Simulation summary

CCSD(T)//PBE0-D3(BJ) gives the gas-phase reaction In(NHMe)3 → InH(NHMe)2 + HN=CH2 (remark: not checked against measurements) a reaction enthalpy ΔHr at T = 298 K of 92.7 kJ/mol.
HSE06 on r2SCAN geometries gives an O atom (bonded to 2 In and 2 Ga; 2.88 Å from the defect) at an O vacancy holding one H (charge +1; as H on metal; the missing O was bonded to 1 In, 1 Ga and 2 Zn; nearest metals Zn at 2.0 Å, Zn at 2.0 Å, Ga at 2.2 Å, In at 2.9 Å and Zn at 3.1 Å) in amorphous In-Ga-Zn oxide (In:Ga:Zn = 2:1:2) (remark: such values missed their lab check; a learned potential made the glass; includes a lasting rearrangement of the glass) a C_Q(¹⁷O) of -2.83 MHz.
B2GP-PLYP-D3(BJ)//ωB97X-D3(BJ) gives the CoCl + Br channel of gas-phase CoClBr dissociation (remark: not checked against measurements; spin-contaminated; an electronic state is unsure) a BDE(0 K) of 4.03 eV.
HSE06 on r2SCAN+rVV10 geometries gives Ta in place of Hf paired with N in place of O at the 180° domain wall on (010) in polar orthorhombic (Pca21) HfO2 (opposite sign of tetragonal distortion in the two domains, no polar-layer offset, local Pbca structure, defect of charge 0 at fractional coordinates (0, 0, 0) and (0.25, -0.25, 0.25) of the paraelectric parent, 3-coordinated oxygen site, wall area 53 Å² per defect, oxygen crosses the cation plane as the wall moves) (remark: not checked against measurements) a domain-wall step barrier through the defect, easier direction of 0.944 eV, a harder-direction activation barrier for a domain-wall step across the defect of 1.055 eV, a ΔE_barrier for the DW to pass the defect, overall, easier direction of 1.022 eV, an overall DW propagation barrier across the defect site (harder direction) of 1.055 eV and a clean-wall barrier for an equal wall area of 0.930 eV.